{"formula": "FrKTiCl₆", "sg": "No. 216", "xc": "DD-r²SCANH", "calculated E_gap [eV]": 5.2}
{"formula": "Zr₅MoC₂N₄", "sg": "No. 187", "xc": "DFT-PBEsol", "E_form [eV/atom]": -1.2}
{"formula": "Sn₃SeTe₂", "sg": "No. 164", "xc": "DFT-r2SCAN", "volume [Å³/atom]": 30}
{"formula": "Cd₃HgZn₂Se₆", "sg": "No. 8", "xc": "DFT-PBEsol", "bulk modulus K [GPa]": 55}